Calculated properties

With r²SCAN, we obtain for ordered Sn₀.₂₅Ge₀.₇₅O₂ (space group Immm, #71) a static dielectric constant κ of 15.

Calculations on CaIn2F8 (space group C2/m) with r²SCAN yield a calculated smallest direct band-gap energy Eg,dir of 5.46 eV.

With r2SCAN+rVV10 and r2SCAN, we obtain for Ag₃Ga₃SiSe₈ (space group P4̄, #81) (remark: signs depend on the cell's orientation) a piezoelectric constant d14 of 11.7 pC/N, a piezoelectric constant d15 of -4.3 pC/N, a piezoelectric constant d31 of 0.4 pC/N and a piezoelectric constant d36 of 4.2 pC/N.

With r2SCAN with spin–orbit coupling, we obtain for holes in MoSBr (space group F4̄3m, #216) (remark: The undoped crystal's own electrons and holes change the coefficient by 10 μV/K or more up to 10¹⁸ per cm³ at 600 K and up to 10²⁰ at 900 K, and the second set's often at heavier doping and lower temperature too. Those values, of which some even have their sign reversed, hang on the gap, and on giving electrons and holes the same relaxation time. r2SCAN usually makes a gap too narrow. HSE06 gives these bands a gap of 1.72 eV; The holes are so heavy that they may hop rather than move in bands, which the calculation assumes) a largest ratio of power factor to scattering time at 300 K of 5.4 ×10¹⁰ W/(m K² s), a largest ratio of power factor to scattering time at 600 K of 5.6 ×10¹⁰ W/(m K² s) and a largest ratio of power factor to scattering time at 900 K of 6.0 ×10¹⁰ W/(m K² s).

With r²SCAN, we obtain for LaMn₄Al₈ (space group I4/mmm, #139) a directionally averaged linear thermal expansion coefficient αL at 100 K of 7.7 ×10⁻⁶ K⁻¹, a directionally averaged linear thermal expansion coefficient αL at 200 K of 13.2 ×10⁻⁶ K⁻¹, a directionally averaged linear thermal expansion coefficient αL at 300 K of 14.9 ×10⁻⁶ K⁻¹, a directionally averaged linear thermal expansion coefficient αL at 400 K of 15.7 ×10⁻⁶ K⁻¹, a directionally averaged linear thermal expansion coefficient αL at 500 K of 16.1 ×10⁻⁶ K⁻¹ and a directionally averaged linear thermal expansion coefficient αL at 700 K of 16.7 ×10⁻⁶ K⁻¹.

Calculations on Ba₂CuTeO₆ (space group P1̄, #2) (T/K = 300) with r²SCAN yield a κL of 1.4 W/(m K), a phonon thermal conductivity of the isotopically pure crystal of 1.4 W/(m K), a phonon thermal conductivity κph in grains of size 100 nm of 1.3 W/(m K), a lattice thermal diffusivity αL of 0.60 mm²/s, a constant-volume heat capacity of 2.37 MJ/(m³ K) and an anharmonic phonon linewidth as a percentage of phonon frequency (weighted by heat capacity) of 4.2.

With r²SCAN, we obtain for Zr₄N₅ (space group C2/m, #12) a median phonon energy weighted by contribution to the resistivity at 77 K of 17 meV.

Calculations on holes in Nb₂Ru₃Ge₂ (space group R3m, #160) with r2SCAN with spin–orbit coupling (remark: The undoped crystal's own electrons and holes change the coefficient by 10 μV/K or more up to 10¹⁸ per cm³ at 300 K, up to 10¹⁹ at 600 K and up to 10²⁰ at 900 K, and the second set's often at heavier doping and lower temperature too. Those values, of which some even have their sign reversed, hang on the gap, and on giving electrons and holes the same relaxation time. HSE06 gives these bands a gap of 0.69 eV) yield a largest ratio of power factor to scattering time at 300 K of 13 ×10¹⁰ W/(m K² s), a largest ratio of power factor to scattering time at 600 K of 37 ×10¹⁰ W/(m K² s) and a largest ratio of power factor to scattering time at 900 K of 68 ×10¹⁰ W/(m K² s).

Calculations on calcium scandium silicate (space group Ia3̄d, #230) with HSE yield an ε∞ of 3.18, an optical refractive index of 1.78, an optical birefringence of 0.000, a sub-bandgap reflectance of 0.079 and an αel of 23.0 Å³ per formula unit.

With r2SCAN and r2SCAN+rVV10, we obtain for Ba(OH)₂·H₂O (space group Pmc2₁, #26) (remark: signs depend on the cell's orientation) a r42 of -0.68 pm/V, a r51 of -0.52 pm/V, a r23 of -0.40 pm/V, a r33 of 0.15 pm/V and a r13 of 0.02 pm/V.

With HSE06 with spin–orbit coupling, we obtain for Ag₂HgGeTe₂S₂ (space group Fmm2, #42) a thermopower S (undoped, a direction, 300 K) of -28 μV K⁻¹, a thermopower S (undoped, a direction, 600 K) of 66 μV K⁻¹, a thermopower S (undoped, a direction, 900 K) of 77 μV K⁻¹, a Seebeck coefficient Sb of the undoped material at 300 K of -649 μV K⁻¹, a Seebeck coefficient Sb of the undoped material at 600 K of -366 μV K⁻¹ and a Seebeck coefficient Sb of the undoped material at 900 K of -289 μV K⁻¹.

With PBEsol on HSE06 bands, we obtain for holes in MgMoN₂ (space group P6₃/mmc, #194) a drift mobility along the a axis at 300 K of 750 cm² V⁻¹ s⁻¹ and a drift mobility along the c axis at 300 K of 290 cm² V⁻¹ s⁻¹.

Calculations on BaCaCdSb₂ (space group Cmc2₁, #36) with r2SCAN+rVV10 and r2SCAN yield a stiffness coefficient c11 of 88.2 GPa, a stiffness coefficient c12 of 35.6 GPa, a stiffness coefficient c13 of 19.1 GPa, a stiffness coefficient c22 of 70.1 GPa, a stiffness coefficient c23 of 16.1 GPa and a stiffness coefficient c33 of 63.1 GPa.

With r²SCAN, we obtain for La₂N₂Se (space group C2/c, #15) (T/K = 600) a median mean free path (MFP) of heat-conducting phonons of 10 nm, a median vg (heat carriers) of 2.4 km s⁻¹ and a median relaxation time of heat-carrying phonons of 3.7 ps.

Calculations on La₃Au₃Sb₄ (space group I4̄3d, #220) with r2SCAN and r2SCAN+rVV10 yield a highest polar longitudinal optical phonon frequency of 153 cm⁻¹.

Calculations on electrons in AsTeSe (space group C2/m, #12) with r2SCAN with spin–orbit coupling (remark: The undoped crystal's own electrons and holes change the coefficient by 10 μV/K or more up to 10¹⁸ per cm³ at 300 K, up to 10¹⁹ at 600 K and up to 10²⁰ at 900 K, and the second set's often at heavier doping and lower temperature too. Those values, of which some even have their sign reversed, hang on the gap, and on giving electrons and holes the same relaxation time. r2SCAN usually makes a gap too narrow. HSE06 gives these bands a gap of 0.43 eV) yield a 600 K Seebeck coefficient when doped to 1e+18 carriers per cubic centimeter of 24 μV K⁻¹, a 600 K Seebeck coefficient when doped to 1e+19 carriers per cubic centimeter of -292 μV K⁻¹, a 600 K Seebeck coefficient when doped to 1e+20 carriers per cubic centimeter of -225 μV K⁻¹ and a 600 K Seebeck coefficient when doped to 1e+21 carriers per cubic centimeter of -97 μV K⁻¹.